Calculated properties

With r2SCAN+rVV10, we obtain for an osmium film strained to the in-plane lattice constant of bare ZrN(100) a lattice mismatch strain of the film against bcc (100) at the same volume per atom (positive if the film is stretched) of 6.8 %.
Calculations on a zirconium film strained to the in-plane lattice constant of bare TiC(100) with r2SCAN+rVV10 yield an equi-biaxial in-plane strain referenced to volume-matched fcc (100) (positive = tensile) of -4.7 %.